Simulation summary

Ta₄Si₃P (space group R3̄m, no. 166) was studied in HSE06, where its enthalpy of formation equals -0.2 eV/atom.
Within r²SCAN, yttrium heptatantalate (space group P6̄c2, no. 188) ((0001) in-plane biaxial strain of +1.5%) is found to have a relative change in the (0001) interplanar spacing of -0.835 %.
Fe5Co2Pt (space group R3m) (+3% biaxial strain in the (0001) plane) was studied in PBEsol, where its mean atomic volume equals 12 A^3/atom.
EuCo₄As₃ (space group P4/mmm, no. 123) (cell parameters taken from EuCo₄P₃) was studied in PBEsol, where its mean nearest-neighbor separation equals 2.316 angstrom and its avg. 1NN shell distance (As site) equals 2.239 angstrom.
Within PBEsol, LaAg₂O₄ (space group I4₁/a, no. 88) ((001)-plane biaxial strain: +1.5%, cell clamped out of plane) is found to have a calculated band gap of 0.0 eV.
In the lab, unstrained Sc2Se3 (Fddd) shows a band gap of 2.13 eV. scandium(III) selenide (space group Fddd, no. 70) ((001) in-plane biaxial strain of -1%) was studied in LDA, where its calculated band gap equals 0.5 eV.
Within r²SCAN-L, Mg4PdCu3 (space group P4/mmm) is found to have an enthalpy of formation of -0.2 eV/atom.
Within r²SCAN, MgLa2CoC (space group P4/mmm) (at 2 GPa) is found to have a lattice parameter a of 5.424 angstrom, a unit-cell parameter c of 3.633 angstrom, a crystal density of 5.795 g/cm^3, a mean nearest-neighbor separation of 2.464 angstrom, a distance from magnesium to the closest atom in its first coordination shell of 3.264 angstrom and a maximum first-shell Mg–neighbour separation r_max of 4.244 angstrom.
Within PBEsol, SrCu₃Al₂ (space group P6/mmm, no. 191) is found to have a density of electronic states g(E) within roughly 0.2 eV on either side of the Fermi level of 0.526 states/eV per atom, a shear modulus (VRH average) of 31.43 GPa, a polycrystalline Young's modulus (Hill) of 83.69 GPa, an elastic constant C11 of 98.91 GPa, an elastic constant C12 of 64.89 GPa and an elastic constant C13 of 70.03 GPa.
Within LDA, rubidium lead tribromide (space group R3̄c, no. 167) (remark: doubtful: it includes the strain energy of another functional's geometry) is found to have an enthalpy of formation of -1.5 eV/atom.
Cu₂HgSiSe₄ (space group I4̄2m, no. 121) was studied in vdW-DF2, where its shear modulus (VRH average) equals 18.51 GPa, its polycrystalline Young's modulus (Hill) equals 48.81 GPa, its elastic constant C11 equals 61.63 GPa, its elastic constant C12 equals 36.21 GPa, its elastic constant C13 equals 38.03 GPa and its elastic constant C33 equals 55.44 GPa.
Y₂IrCu₃ (space group R3̄m, no. 166) was studied in PET-OMat-S (machine-learned potential) (remark: without LO-TO splitting), where its highest-frequency Γ mode without LO–TO splitting equals 237 1/cm.
Within LDA, TaV₂C₂ (space group P6₃/mmc, no. 194) (cell parameters taken from TaTi₂C₂) is found to have a net magnetic moment μ of 0.1 μ_B/atom.
Within r²SCAN, SrV₂MoO₈ (space group C2/m, no. 12) ((010) in-plane biaxial strain of -1.5%) is found to have a mean atomic volume of 15 A^3/atom.
Within PBEsol, BaHfSn2O6 (space group P4mm) is found to have a crystal density of 7.734 g/cm^3, a mean nearest-neighbor separation of 2.161 angstrom, a lattice parameter a of 4.114 angstrom, a unit-cell parameter c of 8.235 angstrom and a mean bond length between the Hf site and its 6 nearest neighbours of 2.074 angstrom.
VMnFeMg (space group P4̄3m, no. 215) was studied in LDA (remark: doubtful), where its density of electronic states g(E) within roughly 0.4 eV on either side of the Fermi level equals 1.145 states/eV per atom, its near-E_F spin polarization equals -29.12 % and its maximum atom-resolved spin moment equals 2.438 Bohr magnetons.
As measured, PdMn (CuAuI type, P4/mmm) has an ordered moment of 4.4 μB (for Mn, 298 K, neutron diffraction). Within MVS, PdMn (space group P4/mmm) is found to have a density of electronic states g(E) within roughly 0.4 eV on either side of the Fermi level of 0.342 states/eV per atom and a maximum atom-resolved spin moment of 4.112 Bohr magnetons.
Within LDA, Sr₅Cd (space group P4/mmm, no. 123) is found to have an enthalpy of formation of -0.1 eV/atom.
Within HSE06, AlGaNb₂O₈ (space group Cm, no. 8) (uniaxial [001] strain of +1%) is found to have a calculated lowest direct bandgap of 5.378 eV.
C₃H₉IPb (space group P2₁/m, no. 11) was studied in rVV10, where its enthalpy of formation equals -0.1 eV/atom.
PdRuF₆ (space group P312, no. 149) was studied in r²SCAN, where its crystal density equals 5.273 g/cm^3, its mean nearest-neighbor separation equals 1.961 angstrom, its lattice parameter a equals 4.943 angstrom, its unit-cell parameter c equals 4.784 angstrom and its mean bond length between the Pd site and its 6 nearest neighbours equals 2.152 angstrom.
VFeIr₂ (space group Pmmm, no. 47) was studied in TM, where its net magnetic moment μ equals 0.6 μ_B/atom.
ThCuSbO (space group P4/nmm) was studied in HSE06 (remark: doubtful: it includes the strain energy of another functional's geometry), where its enthalpy of formation equals -1.9 eV/atom.
WMo₂Si₂C₅ (space group P3m1, no. 156) was studied in PBEsol, where its density of electronic states g(E) within roughly 0.2 eV on either side of the Fermi level equals 0.537 states/eV per atom.